Computed values

[r2SCAN meta-GGA] Ba3Sr4O7(011) surface (Immm, no. 71), outermost layer a half-occupied layer of Ba, subsurface O, Ba, O and Sr, from the bulk band edges: ionization potential (IP) = 3.0 eV
[HSE06 hybrid DFT] MgHgCd2Se4 (I-42m), (101) surface, ending in half a plane of Hg over Se, from the bulk band edges: ionization potential (IP) = 6.7 eV
[r²SCAN+U] NiV2Te2O10(101) surface (P-1, no. 2), outermost layer a half-occupied layer of Te, subsurface O, from the bulk band edges: ionization potential (IP) = 6.9 eV
[HSE06 hybrid DFT] Bi2MgO6 (P42/mnm), (201) surface, ending in O over Bi, O, O and Mg, from the bulk band edges: ionization potential (IP) = 7.4 eV
[HSE06 hybrid DFT] LaGaTeO6(10-12) surface (P-31c, no. 163), outermost layer 2 O, subsurface 2 O and GaTe, from the bulk band edges: ionization potential (IP) = 8.4 eV
[r²SCAN+rVV10] SrAs2O4(40-1) surface (C2, no. 5), outermost layer As, subsurface O, O, O, As, Sr, O and As, from the bulk band edges: ionization potential (IP) = 6.2 eV
[r2SCAN meta-GGA] Cs2Al2As2O7(010) surface (Imm2, no. 44), outermost layer Cs2O, subsurface AlO, from the bulk band edges: ionization potential (IP) = 4.0 eV
[r2SCAN meta-GGA] Ca2BN2F (Pnma), (100) surface, ending in Ca over F, from the bulk band edges: ionization potential (IP) = 3.2 eV
[r2SCAN meta-GGA] MgSi2B12(101) surface (Pnma, no. 62), outermost layer B, subsurface SiB3, from the bulk band edges: ionization potential (IP) = 5.1 eV
[r²SCAN+U] ZnMn2F6(001) surface (P42/mnm, no. 136), outermost layer MnF2, subsurface MnF2, from the bulk band edges: ionization potential (IP) = 5.7 eV
[HSE06 hybrid DFT] Li8TaNb7O24 (R3), (10-10) surface, ending in 4 O over Li4Nb4O4, from the bulk band edges: ionization potential (IP) = 9.1 eV
[r²SCAN+U] Ruddlesden-Popper Sr3Mn2O7(001) surface, outermost layer O, subsurface Sr, from the bulk band edges: ionization potential (IP) = 3.6 eV
[r2SCAN meta-GGA] SrZnSbF(100) surface (P4/nmm, no. 129), outermost layer SrZnSbF, subsurface SrZnSbF, from the bulk band edges: ionization potential (IP) = 3.4 eV
[r2SCAN meta-GGA] Ba2Cu(OH)6(010) surface (P21/c, no. 14), outermost layer H, subsurface a half-occupied layer of O4H2 and BaH, from the bulk band edges: ionization potential (IP) = 4.0 eV
[HSE06 hybrid DFT] SrGe2(100) surface (Pnma, no. 62), outermost layer Sr, subsurface Ge, from the bulk band edges: ionization potential (IP) = 3.0 eV
[HSE06 hybrid DFT] Mg3Ta2O8 (C2/c), (110) surface, ending in 2 O over Mg, from the bulk band edges: ionization potential (IP) = 8.3 eV